Computed values

LDA gives N_O (6-fold site) in ordered SrZr₀.₅Ti₀.₅O₃ (#87) (doped with 16.7% nitrogen) a net spin magnetic moment per cell of 1 μB and a largest on-site spin moment of 0.255 μB.

HSE06 gives Cd_Mg in MgMnMo₂N₄ (#164) (1 out of 4) a net spin magnetic moment per cell of 19.33 μB and a largest on-site spin moment of 3.763 μB.

PBEsol predicts that N_O (next to 3 In and 1 Mg) in InGaMgO₄ (#160) (doped with 6.25% nitrogen) has a net spin magnetic moment per cell of 1 μB and a largest on-site spin moment of 0.496 μB.

PBEsol gives v_O⁰ (next to 1 Nb) in tetragonal perovskite potassium niobate (supercell size: 30 atoms) (remark: doubtful: the moment doesn't fit the electron count, so bands are partly filled on this k-mesh) a net spin magnetic moment per cell of 0.504 μB and a largest on-site spin moment of 0.040 μB.

PBEsol gives Al_P⁰ (next to 3 Al and 1 In) in ordered In₀.₅Al₀.₅P₀.₅As₀.₅ (#156) (supercell size: 36 atoms) (remark: doubtful: the moment doesn't fit the electron count, so bands are partly filled on this k-mesh) a net spin magnetic moment per cell of 1.555 μB and a largest on-site spin moment of 0.140 μB.

LDA predicts that Mn_Cr in rhombohedral chromium(III) chloride (1 out of 8) has a net spin magnetic moment per cell of 1 μB and a largest on-site spin moment of 3.433 μB.

optB88-vdW predicts that Liᵢ⁰ in ordered TaBr₂.₅Cl₁.₅ (#8) (supercell size: 30 atoms) (remark: doubtful: the moment doesn't fit the electron count, so bands are partly filled on this k-mesh) has a net spin magnetic moment per cell of 0.838 μB and a largest on-site spin moment of 0.174 μB.

PBEsol+D3(BJ) predicts that v_Al⁰ (next to 4 P) in ordered In₀.₅Al₀.₅P₀.₇₅As₀.₂₅ (#1) (+0.5% biaxial epitaxial strain on (001) (ordered-phase indexing), 32-atom simulation cell) (remark: doubtful) has a net spin magnetic moment per cell of 0.002 μB and a largest on-site spin moment of 0.001 μB.

PBE gives v_Al⁰ (site 4 of 6) in Al₃AsSb₂ (#156) (supercell size: 36 atoms) (remark: doubtful) a net spin magnetic moment per cell of 0.000 μB and a largest on-site spin moment of 0.000 μB.

LDA gives Pb substituting for In in wurtzite InP (P63mc) (1 in 18) (remark: doubtful) a net spin magnetic moment per cell of 0.162 μB and a largest on-site spin moment of 0.018 μB.

rev-vdW-DF2 predicts that a neutral Se-on-Mo antisite (site 1 of 3) in WMo3Se8 (Pmm2) (24-atom cell) (remark: doubtful: the moment doesn't fit the electron count, so bands are partly filled on this k-mesh) has a net spin magnetic moment per cell of 0.619 μB and a largest on-site spin moment of 0.197 μB.

r2SCAN predicts that Ag substituting for Si in GeSiO4 (Cmmm) (under -1.5% of biaxial strain in the (001) plane ({001} on the underlying tetragonal axes), 1 in 8) has a net spin magnetic moment per cell of 1 μB and a largest on-site spin moment of 0.330 μB.

LDA predicts that Sn_Ga in calcite-type gallium borate (1 out of 8) (remark: doubtful: the moment doesn't fit the electron count, so bands are partly filled on this k-mesh) has a net spin magnetic moment per cell of 0.886 μB and a largest on-site spin moment of 0.312 μB.

r2SCAN gives a neutral Li interstitial in NaFeO2 (P41212) (32-atom cell) a net spin magnetic moment per cell of 0.926 μB and a largest on-site spin moment of 3.820 μB.

MS2 predicts that Mg_S⁰ in magnesium sulfate (#63) (supercell size: 36 atoms) (remark: doubtful: the run may have ended in a false, metastable or unconverged electronic or spin state) has a net spin magnetic moment per cell of 4 μB and a largest on-site spin moment of 0.738 μB.

r2SCAN predicts that v_Zn⁰ in B3 zinc oxide (supercell size: 32 atoms) (remark: doubtful: the moment doesn't fit the electron count, so bands are partly filled on this k-mesh) has a net spin magnetic moment per cell of 1.807 μB and a largest on-site spin moment of 0.217 μB.

PBE predicts that Co substituting for Si (site 1 of 3) in SnSi7 (I-42m) (1 in 28) has a net spin magnetic moment per cell of 1 μB and a largest on-site spin moment of 0.761 μB.

r2SCAN predicts that Se_Cl in PbClI (#62) (1 out of 8) has a net spin magnetic moment per cell of 1 μB and a largest on-site spin moment of 0.364 μB.

revTPSS gives P_O (next to 1 Nb) in ζ-niobium pentoxide (1 out of 20) (remark: doubtful) a net spin magnetic moment per cell of 0.452 μB and a largest on-site spin moment of 0.171 μB.

HSE06 gives Cuᵢ⁰ in Ba₂SrO₃ (#164) (supercell size: 24 atoms) (remark: doubtful) a net spin magnetic moment per cell of 0.000 μB and a largest on-site spin moment of 0.000 μB.

PBE gives Fᵢ⁰ in wurtzite gallium nitride (#186) (supercell size: 36 atoms) (remark: doubtful) a net spin magnetic moment per cell of 0.002 μB and a largest on-site spin moment of 0.000 μB.

r2SCAN predicts that Ge_As in zincblende aluminum arsenide (#216) (1 out of 27) (remark: doubtful) has a net spin magnetic moment per cell of 0.249 μB and a largest on-site spin moment of 0.045 μB.

PBEsol gives Nb_Ti (site 2 of 2) in ordered Hf₀.₂₅Zr₀.₂₅Ti₀.₅O₂ (#6) (1 out of 4) (remark: doubtful) a net spin magnetic moment per cell of 0.185 μB and a largest on-site spin moment of 0.047 μB.

r²SCAN+D3(BJ)-ATM gives Ge_As in Al₃P₂As (#156) (1 out of 4) (remark: doubtful: the moment doesn't fit the electron count, so bands are partly filled on this k-mesh) a net spin magnetic moment per cell of 0.556 μB and a largest on-site spin moment of 0.104 μB.

PBE gives Ca substituting for Y (site 2 of 2) in Y2LuScO6 (R3) (1 in 8) a net spin magnetic moment per cell of 1 μB and a largest on-site spin moment of 0.062 μB.

vdW-DF-cx predicts that P_Se in Li₃LaCSe (#8) (1 out of 4) (remark: doubtful) has a net spin magnetic moment per cell of 0.374 μB and a largest on-site spin moment of 0.158 μB.

PBE+U predicts that a vanadium atom occupying a Sn lattice site in ordered Sn₀.₅Ge₀.₅O₂ (#113) (doped with 12.5% vanadium) has a net spin magnetic moment per cell of 1.001 μB and a largest on-site spin moment of 1.026 μB.

r2SCAN predicts that a neutral Zn vacancy (site 1 of 3) in MgZn3O4 (P3m1) (32-atom cell) (remark: doubtful: the moment doesn't fit the electron count, so bands are partly filled on this k-mesh) has a net spin magnetic moment per cell of 1.75 μB and a largest on-site spin moment of 0.413 μB.

PBEsol predicts that v_Al⁰ in 3C-aluminum nitride (supercell size: 32 atoms) has a net spin magnetic moment per cell of 3 μB and a largest on-site spin moment of 0.422 μB.

HSE03 gives N substituting for C (site 2 of 2) in 4H-SiC (P63mc) (6.25% N) (remark: doubtful) a net spin magnetic moment per cell of 0.500 μB and a largest on-site spin moment of 0.007 μB.

PBE+D3 predicts that Br_Te in BaCd₂CTe (#156) (1 out of 6) (remark: doubtful: the moment doesn't fit the electron count, so bands are partly filled on this k-mesh) has a net spin magnetic moment per cell of 0.778 μB and a largest on-site spin moment of 0.124 μB.

PBE gives v_Ge⁰ in lithium orthogermanate (#63) (supercell size: 36 atoms) a net spin magnetic moment per cell of 4 μB and a largest on-site spin moment of 0.535 μB.